Simulation summary

tetragonal CaCrSi4O10 (No. 130) by r²SCAN+U and HSE06 => strongest infrared line 1059 cm-1, strongest infrared line's intensity 2587 km/mol, total infrared intensity 12409 km/mol, highest polar longitudinal frequency 1288 cm-1